We ran DFT (LDA) on MgTaRu$_2$ in Fm$\bar{3}$m (compare: structure) and found that its LDA equilibrium volume is 14.49 Å^3/atom and its E$_f$ (LDA) is -0.311 eV/atom.